DFT results

When a Cl atom (in Cl3Si; bonded to Si; one of 3 alike) of reacted SiHCl3 (split into Cl3Si (on O) and H (on Si)) on dried amorphous SiO2 surface with strained, exposed Si and a free OH density of 1.4 nm⁻² (θ = 0.69 nm⁻²) is calculated with HSE06 ΔSCF on r2SCAN+rVV10 geometries (remark: not checked against measurements; one small patch, and a learned potential made the glass; the surface is metastable, as it has a lower form; other products may be lower), the Cl 2p3/2 core-level shift (CLS) from the line of Cl bound to Si in gas-phase SiHCl3 is -0.53 eV. We ran PBEsol ΔSCF on r2SCAN+rVV10 geometries on a Cl atom (in Cl3Hf; bonded to Hf) of the adsorbed product of the step HfCl4 → HfCl3* + Cl* on bare α-Al2O3(0001) (coverage 0.73 per nm²) (remark: not checked against measurements; the product may have lower forms) and found that its Cl 2p3/2 core-level shift (CLS) from the line of Cl bound to Hf in gas-phase HfCl4 is -2.64 eV. We ran RPBE ΔSCF on r2SCAN+rVV10 geometries on a Cl atom (bonded to 3 Ru of the surface; one of 2 alike) of reacted Si2Cl6 (split into Cl4Si2 (on O and Ru) and 2 × Cl (on Ru)) on Ru(0001), with a quarter layer of O in hcp hollows (2×2) (coverage 0.99 per nm²) (remark: not checked against measurements; other products may be lower) and found that its Cl 2p3/2 CLS vs. Si-bonded Cl in gas-phase Si2Cl6 (WF of the adsorbate-free surface added) is -2.70 eV.